First-principles data

At the optB88-vdW//rev-vdW-DF2 level, the reaction CH3CHCH2* → CH2CHCH2* + H* on Al/Co-terminated CoAl(110) (remark: not checked against measurements) shows a reaction energy (each species adsorbed separately) of -0.20 eV.
According to r²SCAN+rVV10, a Si atom (bonded to 3 H and N) of intact adsorbed SiH3(NiPr2) on clean (0001) surface of ruthenium (coverage 0.99 per nm²) (remark: at best metastable, as a reacted form is lower) has a shortest bond length Si-H of 1.48 Å, a longest bond length Si-H of 1.49 Å, a bond length Si-N of 1.74 Å and a height above the adsorbate-free surface's top heavy atom of 4.6 Å.
At the r²SCAN+rVV10 level, the reaction Al-N + HBr → Al-Br + H-N of one molecule with one Al-N bond in AlN glass (at one 1.87 Å bond picked as typical, with the attacked Al bonded to 4 N, and the leaving N to 3 Al at angles of 110° and 114° to the bond, in the product) (remark: a learned potential made the glass; other bonds change too; the molecule falls apart with no barrier; the attacked bond doesn't fully break) shows a distance from the attacked Al to the leaving N of 1.96 Å, a distance from the attacked Al to the molecule's Br of 2.61 Å, a distance from the molecule's Br to the transferred H of 2.46 Å and a distance from the leaving N to the transferred H of 1.03 Å.
At the r²SCAN+rVV10 level, tetrakis(dimethylamido)titanium adsorbed on a full inhibitor layer of (dimethylamino)trimethylsilane (bound by SiMe3(NMe2) + H* → SiC3H9* + C2H7N; 3.4 per nm²) on a-TiO₂ (4.1 OH/nm²) (1.46 nm² cell) (remark: one patch of a glass that a learned potential made) shows a shortest distance from the molecule's H to an inhibitor's H of 2.27 Å, a height of the precursor's Ti above the undisturbed layer's top heavy atom of 1.9 Å and a net Bader charge of the adsorbed molecule of 0.01 e.
At the ωB97X-D3(BJ) level, gaseous Ge(hmds) (name: (bis(trimethylsilyl)amido)germanium) shows a Ge-N distance of 1.835 Å.
According to PBEsol ΔSCF on r²SCAN+rVV10 geometries, a C atom (bonded to 2 H and 2 C) of intact adsorbed EtCOOH on clean RuAl(110) (coverage 1.00 per nm²) (remark: its lab check passed, but had no case like this) has a core-level C 1s binding energy (from the Fermi level, calibrated to one measured line) of 285.12 eV.
At the r²SCAN on r²SCAN+rVV10 geometries level, an m-ZrO₂ (101) slab in vacuum (P21/c, 3 cation layers) (bare) (remark: not checked against measurements; it may have no barrier to the lower form; only metastable) shows a surface energy (mean of both faces) of 1.92 J/m², an energy relative to the bulk monoclinic (P21/c) phase of 1656.5 meV per cation and a magnitude of the difference between its faces' vacuum levels of 0.01 eV.
At the HSE06 level, the Si (diamond cubic) Σ17[11̄0](223) STGB (remark: not checked against measurements; a lower structure may exist; the cut leaves faces that lie above the crystal's plain ones; may depend on the cell's size) shows a work of separation of 2.76 J/m².
According to r²SCAN+rVV10, substitutional zinc on the molybdenum site in 2H-molybdenum diselenide (remark: the spin is unsure) has a unpaired electrons (charge +1) of 1, a unpaired electrons (charge -2) of 2, a local moment on the Zn atom (charge +1, in its PAW sphere) of 0.01 μB and a local moment on the Zn atom (charge -2, in its PAW sphere) of 0.01 μB.
According to r²SCAN on HSE06 geometries, substitutional scandium on the hafnium site in monoclinic hafnia [P2₁/c, no. 14] (charge 0, spin 1/2, about C1 symmetry, nucleus: Sc with 7 O at 2.05 to 2.33 Å, part of the defect, 2.19 Å from the atom with the most spin) (remark: transition-metal guests' couplings missed their lab check; a lower, rearranged state exists) has an isotropic ⁴⁵Sc hyperfine coupling a of -13.5 MHz and an axial ⁴⁵Sc hyperfine coupling b (A∥ = a + 2b) of -0.29 MHz.
At the r²SCAN+rVV10//rev-vdW-DF2 level, the reaction Al(CH3CH(CH2)CH3)3F* + TiF3* → Al(CH3CH(CH2)CH3)2F* + Ti(CH3CH(CH2)CH3)F3* on Al-terminated Al3Ti(110) (remark: this method puts whole depositions too far uphill; may include the slab's own magnetism) shows a reaction energy (each species adsorbed separately) of -0.83 eV.
At the ωB97M-V//ωB97X-D3(BJ) level, the gas-phase reaction Si(CH3)2(N(CH3)2)2 + SiH3OH → Si(CH3)2(OSiH3)(N(CH3)2) + HN(CH3)2 (second reactant: a molecular model of a lone silanol, in its smallest model; surface modeled: silica) (remark: not checked against measurements; part of the path wasn't followed, so the barrier may be higher) shows an activation enthalpy at 298 K (from separated reactants, singlet path) of 41.5 kJ/mol.
At the transition-state theory on rev-vdW-DF2//r²SCAN+rVV10 level, the reaction Mo(cht)(CO)3 → Mo(cht)(CO)2* + CO (Mo(cht)(CO)3 = tricarbonyl(cycloheptatriene)molybdenum) on a-Al₂O₃ (7.2 OH/nm²) (1.11 nm² cell, gas at 10 Pa) (remark: this method missed its lab check on sticking probabilities; one patch of a glass that a learned potential made; the slab has a lower form) shows a log10 of the net rate per site in s⁻¹, ignoring competing reactions (150 °C) of -8.1, a log10 of the net rate per site in s⁻¹, ignoring competing reactions (250 °C) of -7.0, a log10 of the net rate per site in s⁻¹, ignoring competing reactions (350 °C) of -6.2 and a log10 of the net rate per site in s⁻¹, ignoring competing reactions (450 °C) of -5.6.
According to r²SCAN+rVV10, the reaction O-H* + MoO2Cl2 → O-MoOCl2(OH)* on amorphous InGaZnO4 with 6.9 OH per nm² (1.16 nm² cell) (remark: this method missed its lab check on barriers; a lower path may exist; one patch of a glass that a learned potential made; the slab has a lower form) has a transition-state energy (relative to the separated reactants) of -1.23 eV.
At the B2GP-PLYP-D3(BJ)//ωB97X-D3(BJ) level, gaseous H3PO4 (name: phosphoric acid) shows a vertical ionization energy of 11.58 eV.
According to binary-encounter-Bethe (BEB) theory on Hartree-Fock orbitals with an ωB97M-V threshold, gaseous BFCl2 (name: dichlorofluoroborane) (remark: not checked against measurements) has an electron-impact ionization rate coefficient (Maxwellian electrons, kT = 2 eV) of 7.2e-17 m³/s, an electron-impact ionization rate coefficient (Maxwellian electrons, kT = 3 eV) of 8.7e-16 m³/s, an electron-impact ionization rate coefficient (Maxwellian electrons, kT = 5 eV) of 7.5e-15 m³/s and an electron-impact ionization rate coefficient (Maxwellian electrons, kT = 10 eV) of 4.7e-14 m³/s.